DFT results

At the r2SCAN+rVV10 level, an O atom (in C2H3O2; bonded to C, and to In of the surface) of reacted acetic acid (split into C2H3O2 (on In) and H (on O)) on surface-hydroxylated bixbyite-structured In2O3(111) bearing 3.4 bridge-bonded OH per nm² (coverage 0.56 × 10¹⁴ cm⁻²) (remark: other products may be lower) shows an O–C bond length of 1.25 Å, a d(O–In_surf) of 2.33 Å and a vertical offset Δz from the highest non-H atom of the pre-adsorption surface of 0.2 Å. At the r2SCAN+rVV10 level, an O atom (bonded to C and Si, and to Ge of the surface) of intact adsorbed SiMe3(OMe) on bare Ge(100) slab with p(2×2) dimer buckling (coverage 0.78 × 10¹⁴ cm⁻²) shows an O–C bond length of 1.45 Å, an O–Si bond length of 1.72 Å, a d(O–Ge_surf) of 2.10 Å and a vertical offset Δz from the highest non-H atom of the pre-adsorption surface of 1.2 Å.